## BaGaAlO$_{4}$ [C2]
HSE06 results
net magnetization: 0.00 Bohr magnetons per atom

## Cs2Mg3SnP4 [Cm]
HSEsol results
net magnetization: 0.00 Bohr magnetons per atom

## Zr3O [R32]
r2SCAN results
net magnetization: 0.00 Bohr magnetons per atom

## ordered ScSe$_{0.8}$S$_{0.2}$ [I4/m]
PBEsol results
net magnetization: 0.00 Bohr magnetons per atom

## La3Ir2Zn3 [Cmcm]
r2SCAN results
net magnetization: 0.00 Bohr magnetons per atom

## RuSb$_{4}$ [C2/m]
r2SCAN results
net magnetization: 0.00 Bohr magnetons per atom

## kiddcreekite (Cu$_{6}$SnWS$_{8}$)
r2SCAN results
net magnetization: 0.00 Bohr magnetons per atom

## Pr$_{3}$O$_{4}$Br [Cmcm]
HSE06 results
remark: 4f moments left out
net magnetization: 0.00 Bohr magnetons per atom

## Ag2HgSiSe3S [Cm]
HSE06 results
net magnetization: 0.00 Bohr magnetons per atom

## Sr2PrSbO6 [P21/c]
r2SCAN results
remark: 4f moments left out
net magnetization: 0.00 Bohr magnetons per atom

## Pb(OH)Br [C2/m]
r2SCAN+rVV10 results
net magnetization: 0.00 Bohr magnetons per atom

## La$_{4}$SbTe$_{7}$ [P-4m2]
r2SCAN+rVV10 results
net magnetization: 0.00 Bohr magnetons per atom

## SrCa$_{3}$La$_{2}$As$_{2}$O$_{12}$ [P1]
r2SCANh results
net magnetization: 0.00 Bohr magnetons per atom

## Cu$_{3}$In$_{2}$GaSe$_{6}$ [C2]
HSE06 results
net magnetization: 0.00 Bohr magnetons per atom

## BiSc$_{2}$O$_{2}$ [I4/mmm]
r2SCAN results
net magnetization: 0.00 Bohr magnetons per atom

## CdAl4O7 [C2/c]
r2SCAN0 results
net magnetization: 0.00 Bohr magnetons per atom